Simulation summary

monoclinic Ga$_2$O$_3$, Au on the Ga site (AuGa), charge 0, on the Ga site with 6 O at 1.94 to 2.07 Å, atom: Au with 6 O at 2.00 to 2.49 Å, part of the defect by PBEsol ΔSCF on r²SCAN geometries (remark: such values missed their lab check, which had only other elements; the frozen core may make Au's shifts too large; less sure, as charge may have moved towards the hole) → Au 4f core-level binding energy shift relative to substitutional Au on the Ga site in charge state -2 2.69 eV
(001)-oriented monoclinic HfO$_2$ on amorphous SiO$_2$, Si atom (bonded to 3 O at 1.58 to 1.65 Å and 1 Si at 2.30 Å; 1.6 Å from the defect's centre; 2.1 Å into the amorphous SiO2 from the interface) at an O vacancy (charge 0; 3.5 Å into the amorphous SiO2 from the interface) in a stack by HSE06 ΔSCF (remark: atoms' shifts narrowly missed their lab check; one small model of the interface; the frozen core made Si's shifts 12% too large in test molecules) → Si 2p BE shift vs. the same atom without the defect -0.58 eV
loss of F⁻ from CF$_3$SF$_5$ on gas-phase electron attachment to leave neutral SF$_5$CF$_2$, parent molecule: trifluoromethylsulfur pentafluoride by r²SCAN-D4//ωB97X-D3(BJ) (remark: not checked against measurements) → E$_{th}$ (thermochemical, 0 K) 1.82 eV
gas-phase dissociative ionization e⁻ + GaCl3(PMe3) → GaCl2(PMe3) + Cl⁺ + 2 e⁻ by PBE0-D3(BJ)//ωB97X-D3(BJ) (remark: not checked against measurements) → E$_{th}$ (thermochemical, 0 K) 17.41 eV
Al_n cluster (n = 2) on a 4H-SiC(0001) slab with all top Si atoms singly H-terminated, lowest form found, unreacted with the surface by HSE06+D3(BJ)//r²SCAN+rVV10 (remark: the same calculation in r2SCAN+rVV10 missed its lab check) → E$_b$/n relative to isolated adatoms (positive = attractive) 0.70 eV, ΔE for detaching one adatom to infinite separation on the surface 1.41 eV, cohesive energy per atom of the adsorbed cluster, including its bonding to the surface, vs. free atoms (positive = bound) 1.25 eV
substrate-free HfO$_2$ film 6 cation layers thick, cut parallel to the (110) plane of the tetragonal P42/nmc crystal, indexed on a 3.6 × 3.6 × 5.2 Å cell, with 2 NH3 taken up on each face per 26 Å² cell by r²SCAN+rVV10 (remark: not checked against measurements; the film left that phase as it relaxed, and what it became depends on the search; the phase may yet survive in DFT; sensitive to the arrangement of H; the k-mesh can miss a band edge) → E$_{vac}$ − E$_{VBM}$ averaged over both surfaces 3.86 eV
cuprite (Cu$_2$O), N on the O site (NO), in its lowest form at each charge by DFT-HSE06 (remark: the supercell may bias an open shell's anisotropy; not checked against measurements) → change in charged-state formation energy at E$_F$ = VBM, q = +1, hydrostatic ΔV/V = -1.5% -16 meV, change in charged-state formation energy at E$_F$ = VBM, q = +1, hydrostatic ΔV/V = +1.5% 17 meV, strain-induced change in formation energy of the defect in charge state +1 with the Fermi level at the valence band maximum, most favourable orientation, (001) biaxial strain of -2% -30 meV, formation energy at -1% strain under [110] uniaxial stress relative to the unstrained crystal, charge state +1, energetically most favourable orientation, Fermi level at the valence band maximum 8 meV, formation energy at +1% strain under [110] uniaxial stress relative to the unstrained crystal, charge state +1, energetically most favourable orientation, Fermi level at the valence band maximum 7 meV
gaseous MoMeF4, name: tetrafluoro(methyl)molybdenum by binary-encounter-Bethe (BEB) theory on Hartree-Fock orbitals with an ωB97M-V threshold (remark: not checked against measurements; Hartree-Fock's electronic state may differ from DFT's) → total electron-impact ionization cross section at 10 eV 0.00852 Å², total electron-impact ionization cross section at 12 eV 0.0866 Å², total electron-impact ionization cross section at 15 eV 0.265 Å², total electron-impact ionization cross section at 20 eV 1.25 Å², total electron-impact ionization cross section at 30 eV 4.33 Å², total electron-impact ionization cross section at 50 eV 7.67 Å²
bare Ru(0001), reaction AlMe2(OiPr) → AlMe(OiPr)* + Me* (AlMe2(OiPr) = isopropoxodimethylaluminium), 1.01 nm² cell, gas at 10 Pa by transition-state theory on r²SCAN+rVV10 (remark: this method missed its lab check on sticking probabilities; an upper limit; no saddle was found) → log10 of the reaction probability per surface collision at 250 °C 0.0
zinc-blende SiGe (F-43m), B on Si's site next to a vacancy of Si, an ordered alloy, charge -1, spin 1, about Cs symmetry, nucleus: Si with 4 Ge at 2.40 to 2.41 Å, 9.67 Å from the atom with the most spin, mean of 2 alike by r²SCAN on HSE06 geometries (remark: the isotropic part lacks core polarization) → isotropic part of the ²⁹Si hyperfine tensor -6.83 MHz, A$_{dip}$(²⁹Si) (A∥ = A$_{iso}$ + 2A_dip) -1.21 MHz
pair of neutral Ga and Sb atoms in vacuum, lowest electronic state found, head-on collision, by centre-of-mass energy by scalar-relativistic r²SCAN (remark: not checked against measurements) → distance of closest approach r$_0$ at E = 1 eV 1.950 Å, distance of closest approach r$_0$ at E = 3 eV 1.823 Å, distance of closest approach r$_0$ at E = 10 eV 1.615 Å, distance of closest approach r$_0$ at E = 30 eV 1.379 Å, distance of closest approach r$_0$ at E = 100 eV 1.112 Å, distance of closest approach r$_0$ at E = 300 eV 0.886 Å
pair of neutral P and Ga atoms in vacuum, lowest electronic state found, relative to the separate atoms by scalar-relativistic CCSD(T) (remark: not checked against measurements) → interatomic potential at 0.2 Å 8831.1 eV, interatomic potential at 0.25 Å 5521.5 eV, interatomic potential at 0.3 Å 3592.0 eV, interatomic potential at 0.35 Å 2414.8 eV, interatomic potential at 0.4 Å 1687.4 eV, interatomic potential at 0.45 Å 1223.3 eV
gas-phase dissociative electron attachment e⁻ + Mo(allyl)(CO) → Mo(CO) + allyl⁻ by CCSD(T)//ωB97X-D3(BJ) (remark: not checked against measurements; some of this molecule's thresholds have a large triples correction; a ground state's spin is unsure) → E$_{th}$ (thermochemical, 0 K) 2.65 eV
reaction SiH2Cl2* → SiH2Cl* + Cl* on Co/Si-terminated CoSi(100) precovered with 8.5 Cl per nm², 1.17 nm² cell by optB88-vdW//rev-vdW-DF2 (remark: not checked against measurements; the surface itself rearranges; it may split as it lands; the layer rearranges into a higher form than its reference, and a lower one may exist) → ΔE of reaction with adsorbates at infinite separation 1.85 eV
the gas-phase reaction Hf2I8 → 2 HfI4 by ωB97M-V//PBE0-D3(BJ) (remark: not checked against measurements) → ΔH_298 of dissociation 28.4 kJ/mol
Si-O bond-breaking step in wet etching of Sn silicate by aqueous OH⁻ (cluster model Si(OH)$_3$-OSn(OH)$_3$), 3 further explicit waters, etchant at 1 mol/L, associative path by B3LYP-D4/C-PCM (remark: this method missed its lab check; the metal has fewer neighbors than in many solids, so may react far more easily than its film; the metal may hold too few waters; forms with a further bridge, which can be much lower, were left out) → rise in G at 25 °C evaluated between the same two points as the ωB97M-V barrier 113.0 kJ/mol
metal-ferroelectric-metal stack of (001)-oriented Pca2_1 Hf$_{0.5}$Zr$_{0.5}$O$_2$ and Si-terminated CoSi$_2$(001) at zero bias, 8 cation planes thick, ordered alloy, fluorite-type CoSi2 strained to fit the film, abrupt single-domain model, polarization counted from cubic fluorite, with 1 O removed for each outermost cation at its top interface by TASK on r²SCAN+rVV10 geometries (remark: not checked against measurements; the electrode is strained by up to 5.1%) → average electron barrier of the two contacts, poled up minus poled down -0.87 eV
amorphous In-Ga-Zn oxide (In:Ga:Zn = 1:3:6), Zn atom (bonded to 4 O and 1 H; to 5 O without the defect; 1.68 Å from the defect) at an O vacancy holding two H (charge 0; as two H on metals; the missing O was bonded to 1 Ga and 3 Zn; nearest metals Ga at 1.9 Å, Zn at 2.0 Å, Zn at 2.0 Å, Zn at 2.3 Å and Ga at 3.4 Å) by HSE06 on r²SCAN geometries (remark: such values missed their lab check; a learned potential made the glass) → zinc-67 quadrupolar coupling C_Q 18.5 MHz
a-InGaZnO (In:Ga:Zn = 5:1:3), In atom (bonded to 5 O at 2.07 to 2.31 Å), defect-free, quenched sample 2 by r²SCAN with semicore states (remark: such values missed their lab check, which had only other elements; a learned potential made the glass) → indium-115 quadrupolar coupling C_Q -175 MHz
single H$_2$S molecule on a suspended graphene membrane with a nanopore left by one missing six-membered ring and 6 nitrogen atoms replacing the rim carbons, at the transition state for passing through by r²SCAN+rVV10 (remark: the molecule can also react with the sheet) → longest S-H bond length in the molecule 1.357 Å, pore expansion (mean in-plane displacement of the nearest atoms away from the guest) 0.01 Å, maximum atomic displacement in the sheet 0.03 Å, sheet distortion energy ΔE$_{dist}$ 0.04 eV, total magnetic moment μ$_{tot}$ (spin contribution) 0.93 Bohr magnetons
the gas-phase dissociative ionization e⁻ + CF3CO → CF3C + O⁺ + 2 e⁻, parent molecule: trifluoroacetyl radical by CCSD(T)//ωB97X-D3(BJ) (remark: not checked against measurements) → E$_{th}$ (thermochemical, 0 K) 21.47 eV
diamond cubic Si (Fd-3m), Au on Si's site next to interstitial F, charge -1, spin 1/2, about Cs symmetry, nucleus: Si with 4 Si at 2.34 to 2.37 Å, 5.93 Å from the atom with the most spin, mean of 2 alike by DD-PBE0 on HSE06 geometries (remark: sensitive to the k-mesh; the isotropic part lacks core polarization) → isotropic part of the ²⁹Si hyperfine tensor -25.6 MHz, A$_{dip}$(²⁹Si) (A∥ = A$_{iso}$ + 2A_dip) -3.05 MHz
alpha-Al$_2$O$_3$ (R$\bar{3}$c), Ta on the Al site (TaAl), in its lowest form at each charge by DD-r²SCAN (remark: not checked against measurements) → algebraically smallest eigenvalue of P$_{ij}$, the elastic dipole tensor, in the +2 charge state with E$_F$ at the valence-band edge (positive if the crystal expands) 11.3 eV, intermediate principal double-force moment of the defect (elastic dipole, positive = expansive), charge +2, Fermi level at the top of the valence band 11.3 eV, P$_1$ in the +2 charge state for E$_F$ = E$_v$ (elastic dipole principal values ordered P$_1$ ≥ P$_2$ ≥ P$_3$, positive for dilatation of the crystal) 26.8 eV
InGaZnO$_4$ (amorphous), O atom (bonded to 3 In and 1 Zn; 2.82 Å from the defect) at an O vacancy (charge 0; the missing O was bonded to 1 In and 2 Zn; nearest metals Zn at 1.9 Å, In at 1.9 Å, Zn at 2.3 Å, Ga at 2.8 Å and Ga at 3.0 Å) by DFT-r2SCAN (remark: not checked against measurements; a learned potential made the glass; with the core hole its sign may differ) → O 1s binding energy shift in the initial-state approximation, relative to the O mean in the pristine film -0.10 eV, initial-state oxygen 1s core-electron binding energy minus that of the same atom without the defect 0.22 eV
a-TiO$_2$ with an OH site density of 4.1 sites/nm², reaction [C4H9S]* + MoCl5 → Cl* + [C4H9S]MoCl4 at a full inhibitor layer of butanethiol (bound by BuSH + OH* → C4H9S* + H2O; 2.7 per nm²), less one molecule per cell,, 1.46 nm² cell by optB88-vdW//r²SCAN+rVV10 (remark: not checked against measurements; one patch of a glass that a learned potential made; the separated products may be too high) → reaction energy between isolated reactants and isolated products -0.50 eV
Co (P6$_3$/mmc), (0001) cleavage with Ag replacing Co atoms at the fracture plane, 4.78 Ag per nm² or 1 per 4 primitive cells of the plane, neutral cell, cut between atomic planes 1.98 Å apart by DFT-PBEsol → maximum atomic moment m$_{max}$ at a rigid cleavage opening of 0.25 Å 1.70 Bohr magnetons, maximum atomic moment m$_{max}$ at a rigid cleavage opening of 0.45 Å 1.72 Bohr magnetons, maximum atomic moment m$_{max}$ at a rigid cleavage opening of 0.54 Å 1.74 Bohr magnetons, maximum atomic moment m$_{max}$ at a rigid cleavage opening of 0.65 Å 1.74 Bohr magnetons, maximum atomic moment m$_{max}$ at a rigid cleavage opening of 0.9 Å 1.76 Bohr magnetons, maximum atomic moment m$_{max}$ at a rigid cleavage opening of 1.4 Å 1.77 Bohr magnetons
Pca2₁ HfO$_2$ with 18.8% Ti on the cation sites, stress-free, one quasi-random Hf26Ti6O64 cell, uniform polarization reversal through the tetragonal structure by HSE06 on r²SCAN+rVV10 geometries (remark: the tetragonal structure is distorted) → calculated energy band gap (at the transition state) 4.50 eV
bare W(110), C atom (in C8H13Pt; bonded to H and 2 C) of reacted Pt(MeCp)Me3 (split into C8H13Pt (on W) and CH3 (on W)), coverage 0.88 per nm² by r²SCAN+rVV10 (remark: other products may be lower) → C–H bond length 1.08 Å, shortest C-C bond distance 1.39 Å, d$_{max}$(C–C) 1.45 Å, height above the topmost non-hydrogen atom of the adsorbate-free surface 3.1 Å
Ge3≡Ge• dangling bond near the HfO$_2$/Ge(001) interface, 0.4 Å into the Ge from interface 1, the upper (001) face of Ge against HfO2 by TASK (remark: one site in one model; shallow levels aren't counted) → preferred charge state for a Fermi level at the Ge valence-band edge 0.00 e, defect charge state with the Fermi level at the Ge conduction band edge -1 e
4H-SiC (P63mc) with Al on 1.56% of the Si sites (7.6×10²⁰ cm⁻³), periodic array of neutral dopants, site beside 4 C (hexagonal), at the undoped r2SCAN lattice, site symmetry 3m, no spin-orbit coupling by DFT-r2SCAN (remark: not checked against measurements; another form is close in energy, and other methods may prefer it) → band velocity at E$_F$ normalised to the undoped value after correction for band folding by the dopant array 0.94, Bloch character of the unfolded band at the Fermi energy 83 %, Al character of the band at the Fermi surface 2.0 %, projected weight of the undoped band on the atom to be replaced, at the Fermi surface 0.4 %
polar o-phase HfO$_2$ with Si replacing 12.5% of the cations plane by plane, in adjacent cation planes normal to its a axis, stress-free, Hf28Si4O64 cell, uniform polarization reversal with the polar and spacer layers swapping roles by DFT-PBEsol (remark: the same calculation in r2SCAN+rVV10 missed its lab check; real films switch at far lower fields) → forward intrinsic coercive field (maximum-slope estimate from the switching path) 19.9 MV/cm, intrinsic E$_c$ from the steepest slope of the path (backward) 14.5 MV/cm
a-InGaZnO (In:Ga:Zn = 2:1:1), O atom (bonded to 3 In and 1 Zn; 3.52 Å from the defect) at interstitial H (charge +1; as a hydroxyl; nearest metals Ga at 2.5 Å, In at 2.6 Å, In at 2.6 Å, Zn at 2.8 Å and In at 2.9 Å) by LAK on r²SCAN geometries (remark: such values missed their lab check; a learned potential made the glass) → nuclear quadrupole coupling constant C_Q of ¹⁷O 2.94 MHz